First-principles data

A Bi_Se center in rhombohedral Mg2SeTe (#160) (1 in 16) was studied in r2SCAN, where its lattice constant a equals 4.410 Å, its lattice constant c equals 21.52 Å, its mean distance from the doped site to its 4 nearest neighbours equals 2.885 Å and its change in volume per atom equals 1.073 %. Within PET-OMAD-S (machine-learned potential), the tetragonal Sr2PdAg(110) surface (#123) (10.6 Å film) is found to have a surface energy of 0.50 J/m2. Within PBEsol, the cubic HfNbMnCo(110) surface (#216) (6.5 Å film) is found to have a density of states within about 0.2 eV of the Fermi level of 1.218 states/eV per atom, a spin polarisation near the Fermi level of -29.20 % and a largest spin moment on one atom of 1.202 μB. The (110) surface of CrMn2Co (P4/mmm) (4.0 Å film) was studied in PBEsol (remark: doubtful), where its mean distance to the nearest neighbour equals 2.352 Å, its distance between the film's outermost nuclei equals 2.030 Å and its shortest distance between two atoms equals 2.339 Å. cubic IrPdCuGa (#216) was studied in r2SCAN, where its density of states within about 0.4 eV of the Fermi level equals 0.398 states/eV per atom. monoclinic Y4Sn3Si5 (#5) was studied in HISS, where its density of states within about 0.4 eV of the Fermi level equals 0.325 states/eV per atom. tetragonal Hf3Zr2CN4 (#107) was studied in PBEsol, where its elastic constant C33 equals 583.5 GPa, its elastic constant C44 equals 138.4 GPa, its Poisson's ratio (Hill average) equals 0.237, its longitudinal speed of sound in a polycrystal equals 6.710 km/s, its transverse speed of sound in a polycrystal equals 3.937 km/s and its elastic Debye temperature equals 571.6 K. Within PBEsol, a neutral Ru_P center (6-fold site) in hexagonal ScRu6P4 (#187) (33-atom cell, from the pure elements) is found to have a defect formation energy of 3.77 eV. In2Ga3AsSb4 (Imm2) was studied in HSE06, where its computed smallest direct gap equals 0.342 eV. Within PBEsol, the tetragonal SrNi2P2(100) surface (#139) (3.9 Å film) is found to have a density of states within about 0.2 eV of the Fermi level of 0.545 states/eV per atom. Experimentally, SiO2 (phase not stated) has an electron affinity of 0.9 eV. The (001) surface of α-cristobalite SiO2 (P41212) (5.3 Å film) was studied in r2SCAN, where its electron affinity equals 4.18 eV. Within MVS, a Sb_Ge center in orthorhombic Pd7InGe2 (#69) (1 in 6) is found to have a density of states within about 0.4 eV of the Fermi level of 0.325 states/eV per atom.